Simulation summary

ordered Ge₂.₅Si₀.₅N₄ (I4̄, no. 82), biaxial ε∥ = -1%, (001) plane | PET-OMAD-S (machine-learned potential) | energy relative to the unstrained cell 1.706 meV/atom | mean in-plane stress, positive in tension -2.493 GPa
MgGaAlO4 (Imma), +2% biaxial strain in the (001) plane, other dimensions held | PET-OMAD-S (machine-learned potential) | energy relative to the unstrained cell 9.318 meV/atom | mean in-plane stress, positive in tension 7.117 GPa
AlAsBiGa (I2₁2₁2₁, no. 24), biaxial ε∥ = +2%, (001) plane | DFT (r2SCAN) | energy relative to the unstrained cell 5.747 meV/atom | mean in-plane stress, positive in tension 1.679 GPa
LiAgGa2S4 (I-42m), +2.4% biaxial strain in the (001) plane, other dimensions held | PET-OMat-S+D3(BJ) (machine-learned potential) | energy relative to the unstrained cell 9.174 meV/atom | mean in-plane stress, positive in tension 2.896 GPa